crystal	space group	case	experiment	method	remark	result
Al5GaSb6	Cm	-	-	PBE+D3(BJ)	-	computed lowest direct band-gap energy E_dir 0.997 eV
rutile GeO2	P42/mnm	(100) surface, 11.2 Å film	-	LDA	-	ionisation energy 8.6 eV
ordered Ge0.1Si0.9	R3m	Ga on the Si site (site 5 of 9), 1 of 36 replaced	-	r²SCAN+rVV10	doubtful	total spin moment per cell 0.482 Bohr magnetons; largest atomic spin magnetic moment 0.042 Bohr magnetons
zinc silicon nitride (ZnSiN2)	P3m1	(11-20)-oriented surface, film thickness 9.1 Å	-	PBEsol+D3(BJ)	-	ionisation energy 5.2 eV
tetradymite-type Sb2SeTe2	R-3m	two-dimensional structure, 1L	-	r²SCAN+D4	-	conduction band minimum below the vacuum level 4.2 eV
ordered Hf0.8Zr0.2N	Immm	-	-	PBEsol	-	volume 11 Å3/atom
AlIn2N2P	Cm	-	-	r2SCAN	doubtful: the gap is so narrow that the bands may be crossed or inverted	computed bandgap energy 0.1 eV
ordered MgS0.5Te0.5	P3m1	neutral Te vacancy, pure-element reservoirs, 36-atom supercell	-	LDA	doubtful: it includes the strain energy of another functional's geometry	E_f 2.9 eV
titanium mononitride (TiN)	-	(11-20) slab, thickness t ≈ 7 Å	-	PBEsol	-	unit cell dimension a 2.675 Å; length of lattice vector b 4.972 Å; average nearest-neighbour interatomic distance 2.015 Å; distance between the outermost atomic planes 5.485 Å
Cu3Sn(100)	Pmmn	film thickness 6.5 Å	-	PBE	-	electronic DOS in a window of about ±0.2 eV centered on the Fermi energy 0.448 states/eV per atom
Al2NbO8Ta	Cm	-	-	MACE-MPA-0 (machine-learned potential)	-	formation energy -3.0 eV/atom
ordered Hf0.5Ti0.5C(11-20)	R-3m	film thickness 8.0 Å	-	PBE	-	γ_surf 3.5 J/m²
S	P3121	Br substituting for S, under +1.5% of biaxial strain in the (0001) plane, 1 in 24	-	HSE06@PBE	-	computed occupied-unoccupied gap 1.209 eV; total spin moment per cell 1 Bohr magnetons; largest atomic spin magnetic moment 0.234 Bohr magnetons
AlSb	F-43m	-	band gap = 1.6 eV (sphalerite, 298 K)	PBEsol	-	computed bandgap energy 1.1 eV
ordered Cd0.5Hg0.5Se	P3m1	-	-	PET-OMat-S (machine-learned potential)	-	volume 30 Å3/atom
alpha-chromium metal	-	Fe at a substitutional site, 1 of 32 replaced	-	SCAN	doubtful: it includes the strain energy of another functional's geometry	energy of substitution 0.5 eV